CaGaAsO [P6$_3$mc] by r²SCAN+D3(BJ)-ATM => hole mass (harmonic mean over directions) 0.238 m_e
Ba$_4$SnSiS$_8$ [Pm] by r²SCAN+SOC => energy of formation -1.80 eV/atom
Zr$_2$Ag$_3$ [P4/nmm], -1% biaxial strain in the (100) plane by DFT-PBEsol => lowest optical phonon at the zone centre (negative if imaginary) 55.63 cm⁻¹
Y2Ga2AlN5 [R3m] by rev-vdW-DF2 => calculated smallest direct gap 1.662 eV
CaAu2In [I4/mmm] by HISS => density of states within about 0.4 eV of the Fermi level 0.302 states/eV per atom
VNi$_2$Si$_3$ [P-4m2] by DFT (LDA) => volume 12.9 Å³/atom
antiperovskite Sc$_3$CSn by PET-OMAD-S (machine-learned potential) => shear modulus (Hill average) 82.94 GPa, Young's modulus (Hill average) 196.2 GPa, elastic constant C11 231.7 GPa, elastic constant C12 38.98 GPa, elastic constant C44 75.04 GPa, highest zone-centre vibration of the computed cell 547.1 cm⁻¹
CaLuSe2 [R-3m] by DFT (r2SCAN) => resistivity from phonons at 300 K (in the basal plane) 22.36 μΩ cm, resistivity from phonons at 300 K (along c) 30.85 μΩ cm, electron-phonon coupling constant λ 0.355, electrons' mean free path at 300 K 7.378 nm
InAlP$_2$ [I-42d] by DFT (LDA) => volume 22.4 Å³/atom
boron monoselenide [P-3m1], on the lattice of BS by r²SCAN+rVV10 => calculated band gap 2.08 eV
diplatinum silicide [I4/mmm] by DFT (LDA) => energy of formation -0.47 eV/atom; vs experimental value: formation enthalpy -213 kJ/mol, or -0.737 eV/atom (298 K)
ZnAlBS$_4$ [I-4] by DFT (LDA) => bulk modulus 71 GPa